Calculated properties

Mo2MnSnN (P4/mmm); r²SCAN; closest Mn–N contact distance 1.98 Å; closest Mo–N contact distance 2.10 Å; closest Mo–Sn contact distance 2.89 Å
C12H14N2O10U (P-1); r²SCAN+rVV10; enthalpy of formation -0.78 eV per atom